[HSE06] BaAgAuS₂ (C2/m, No. 12), neutral Au vacancy defect (Vac_Au), 30-site supercell: calculated largest gap near E_F = 2.033 eV, calculated electronic gap between occupied and empty levels = 0.000 eV
[AM05] In3GaS4Te2 (Cm), neutral Te-on-S antisite (site 2 of 4), 30-atom cell, from the pure elements (remark: doubtful: it includes the strain energy of another functional's geometry): defect formation energy = 0.49 eV
[r²SCAN] V₆Cr₅Al (C2/m, No. 12), Mn dopant on a vanadium site (Mn_V) (next to 1 Al, 7 Cr and 6 V), 1 in every 12 substituted: a-axis lattice constant = 7.139 Å, unit-cell parameter b = 12.33 Å, cell parameter along the c axis = 4.113 Å, average distance from the dopant site to its 14 nearest neighbors = 2.667 Å, change in cell volume per atom = -0.976 %
[HSEsol] AmP (americium monophosphide) (Fm-3m, No. 225), (110) surface plane, 6.0 Å slab: DOS within ~0.2 eV of E_F = 0.368 states/eV per atom, near-E_F spin polarization = 74.41 %, largest local spin magnetic moment μ_spin = 6.093 μB
[r²SCAN] CrAuF₆ (R-3, No. 148), neutral native F interstitial (Fᵢ), 32-site supercell (remark: doubtful: the moment doesn't fit the electron count, so bands are partly filled on this k-mesh): net μ_spin per cell = 8.784 μB, largest local spin magnetic moment μ_spin = 2.355 μB
[HSE06] epsilon-tungsten hemicarbide, Mo dopant on a W site (Mo_W), 1 in every 18 substituted: DOS within ~0.4 eV of E_F = 0.446 states/eV per atom
[revTPSS] Sb₃Te₂Se₂ (C2/m, No. 12) (remark: doubtful: it includes the strain energy of another functional's geometry): formation energy per atom = -0.13 eV atom⁻¹
[GAM] CsHgTlCl₆ (11-20) (P312, No. 149), 3.4 Å slab: ionisation energy = 7.30 eV